chlorine interstitial defect in amorphous In-Ga-Zn oxide of metal composition In:Ga:Zn = 3:2:1, site with chloride when q = -1, Cl–In bond lengths 2.59 and 2.86 Å, n-type limit with E_F at the CBM, vs. 1/2 Cl2 / r2SCAN meta-GGA (remark: a learned potential made the glass; not checked against measurements; one site in one model; includes a lasting rearrangement of the glass) / formation energy (charge -1) -0.29 eV
N occupying the oxygen site in a-InGaZnO4, E_F at CBM, vs. ½N2 and ½O2, original O-site coordination: 1 Ga (1.83 Å) + 2 Zn (1.93, 1.96 Å) / DD-PBE0 (remark: a learned potential made the glass; not checked against measurements, and a related check on crystals missed; one site in one model; includes a lasting rearrangement of the glass) / formation energy (charge +1) 6.26 eV
CO-precovered Mo(110) (7.1 CO per nm²) with adsorbed NH2, simulation cell of 1.12 nm² in the surface plane / rev-vdW-DF2 (remark: this method missed its lab check on clean surfaces) / formation energy (against NH3(g) and H2(g)) -1.23 eV / change in adsorption energy from the clean surface (positive if weaker) 0.01 eV
RhH(CO) adsorbed on Rh(111) / RPBE//rev-vdW-DF2 (remark: the same calculation in rev-vdW-DF2 missed its lab check) / formation energy (against Rh(s), CH4(g), H2O(g) and H2(g)) 2.05 eV